First-principles data

Within r²SCAN+rVV10, the neutral platinum vacancy (next to 8 Ni and 4 Pt) in PtNi in No. 12 (supercell of 32 atoms, under nickel-rich conditions) (remark: doubtful: it includes the strain energy of another functional's geometry) is found to have a formation energy of 1.84 eV.

Within HSE06 hybrid DFT, the (100) surface of MnCo5Ga2 in I4/mmm (4.0 Å film) (remark: doubtful: it includes the strain energy of another functional's geometry) is found to have a surface energy of 1.35 J/m².